We ran rVV10 on a sheet of VPt4S3Se7 (space group Cm) (2 layers) and found that its cleavage energy Ecl is 0.53 J m⁻².